* AlRh₃Y₂ (#166): DFT (PBEsol) D(E) averaged from about 0.2 eV below to about 0.2 eV above EF 0.454 states/eV per atom, shear modulus (VRH average) 52.73 GPa, polycrystalline Young's modulus (Hill) 140.8 GPa, elastic constant C11 242.6 GPa, elastic constant C12 74.47 GPa, elastic constant C13 100.3 GPa